Simulation summary

monoclinic AlAs₂GaInSb [Pm, no. 6]
functional: PBEsol
energy of mixing from InGaAlAs3 and InGaAlSb3 in the Pm structure: 27.94 meV/atom